Computed values

The point defect Pd_In in Al7InN8 (#8) (alloy with ordered site occupancies) was studied in HSE06, where its d_min(Pd–N), q = +2 equals 1.94 Å, its Pd off-site displacement, q = +2 equals 0.09 Å, its d_min(Pd–N), q = +1 equals 1.98 Å, its Pd off-site displacement, q = +1 equals 0.04 Å, its d_min(Pd–N), q = 0 equals 2.06 Å and its Pd off-site displacement, q = 0 equals 0.02 Å.